Task: estimate the DFT-r2SCAN result for LaRhAl (Pnma).
Answer: states at the Fermi level per eV per atom of its element (La 5d) 0.68, states at the Fermi level per eV per atom of its element (La 4f) 0.077, states at the Fermi level per eV per atom of its element (Rh 4d) 0.30 and states at the Fermi level per eV per atom of its element (Al 3p) 0.47

Q: What does DFT-r2SCAN give for Sn3GaTi5 (P63/mcm)?
A: The states at the Fermi level per eV per atom of its element (Ti 3d) is 1.05, the states at the Fermi level per eV per atom of its element (Ga 4s) is 0.007, the states at the Fermi level per eV per atom of its element (Ga 4p) is 0.25, the states at the Fermi level per eV per atom of its element (Sn 5s) is 0.007 and the states at the Fermi level per eV per atom of its element (Sn 5p) is 0.099.

Task: estimate the DFT-r2SCAN result for Sr4PtAg3 (Pmm2).
Answer: states at the Fermi level per eV per atom of its element (Sr 4d) 0.54, states at the Fermi level per eV per atom of its element (Pt 5d) 0.13 and states at the Fermi level per eV per atom of its element (Ag 4d) 0.026

Q: What does DFT-r2SCAN give for GaPtNi (Pnma)?
A: The states at the Fermi level per eV per atom of its element (Ni 3d) is 0.75, the states at the Fermi level per eV per atom of its element (Pt 5d) is 0.32, the states at the Fermi level per eV per atom of its element (Ga 4s) is 0.054 and the states at the Fermi level per eV per atom of its element (Ga 4p) is 0.25.

Q: What does DFT-r2SCAN give for AlGa3Cu4Sc2 (P-4m2)?
A: The states at the Fermi level per eV per atom of its element (Sc 3d) is 0.97, the states at the Fermi level per eV per atom of its element (Cu 3d) is 0.12, the states at the Fermi level per eV per atom of its element (Ga 4s) is 0.037, the states at the Fermi level per eV per atom of its element (Ga 4p) is 0.51 and the states at the Fermi level per eV per atom of its element (Al 3p) is 0.29.

Q: What does r²SCAN+U give for Co3WP6O24 (P1)?
A: The states at the Fermi level per eV per atom of its element (Co 3d) is 0.11, the states at the Fermi level per eV per atom of its element (W 5d) is 0.009, the states at the Fermi level per eV per atom of its element (P 3p) is 0.004 and the states at the Fermi level per eV per atom of its element (O 2p) is 0.24.

Task: estimate the DFT-r2SCAN result for InFeRh2 (P4/mmm).
Answer: states at the Fermi level per eV per atom of its element (Rh 4d) 0.38, states at the Fermi level per eV per atom of its element (Fe 3d) 0.49, states at the Fermi level per eV per atom of its element (In 5s) 0.017 and states at the Fermi level per eV per atom of its element (In 5p) 0.082

Q: What does DFT-r2SCAN give for Mg5Ba (P6/mmm)?
A: The states at the Fermi level per eV per atom of its element (Ba 5d) is 1.22.

Task: estimate the DFT-r2SCAN result for Pt6Ni5Sb (Immm).
Answer: states at the Fermi level per eV per atom of its element (Ni 3d) 1.11, states at the Fermi level per eV per atom of its element (Pt 5d) 0.47, states at the Fermi level per eV per atom of its element (Sb 5s) 0.096 and states at the Fermi level per eV per atom of its element (Sb 5p) 0.22

Task: estimate the DFT-r2SCAN result for In2Ag5Ba (Immm).
Answer: states at the Fermi level per eV per atom of its element (Ba 5d) 0.71, states at the Fermi level per eV per atom of its element (Ag 4d) 0.046, states at the Fermi level per eV per atom of its element (In 5s) 0.074 and states at the Fermi level per eV per atom of its element (In 5p) 0.74

Task: estimate the DFT-r2SCAN result for Hf5MnCo4 (P4/mmm).
Answer: states at the Fermi level per eV per atom of its element (Hf 5d) 0.42, states at the Fermi level per eV per atom of its element (Mn 3d) 0.79 and states at the Fermi level per eV per atom of its element (Co 3d) 0.18

Q: What does DFT-r2SCAN give for AgAl5 (Pmmm)?
A: The states at the Fermi level per eV per atom of its element (Ag 4d) is 0.088 and the states at the Fermi level per eV per atom of its element (Al 3p) is 0.26.